Calculations on the (110) orthorhombic CaLa2SiO6 surface (Cmc21, orthorhombic) with DFT (r2SCAN) yield an E_surf of 0.8 J/m2.
With DFT (r2SCAN), we obtain for the (021) face of monoclinic beryllium sulfide (BeS) (Cc, monoclinic) an E_surf of 0.7 J/m2.
Calculations on orthorhombic Sr2Ca2YbC3P2 (Pnma, orthorhombic) with DFT (r2SCAN) yield an E_f of -0.7 eV/atom.
Calculations on Be3PON3 (Cmc21) with hybrid DFT (HSE06) yield a computed lowest direct bandgap of 7.29 eV.